rock-salt calcium monotelluride
functional: HSEsol
magnetic moment: 0.0 μB per atom

Pd3Bi2S2 (I2_13)
functional: r2SCAN+rVV10
magnetic moment: 0.0 μB per atom

Cu6Zn2Ge (P-1)
functional: r2SCAN
magnetic moment: 0.0 μB per atom

CaPb(BO3)2 (R-3)
functional: r2SCAN
magnetic moment: 0.0 μB per atom

Bi2Mg4O9 (P-3c1)
functional: r2SCAN+rVV10
magnetic moment: 0.0 μB per atom

Cu2Sb-type dimanganese antimonide
functional: r2SCAN
remark: the magnetic order is undecided
magnetic moment: 0.3 μB per atom
observed: saturation moment per atom = 0.627 μB (0 K, absolute saturation)

K2CuP4O12 (P2_1/c)
functional: r2SCAN
remark: the magnetic order is undecided
magnetic moment: 0.1 μB per atom

CaRu4Bi12 (Im-3)
functional: r2SCAN
remark: the magnetic order is undecided
magnetic moment: 0.0 μB per atom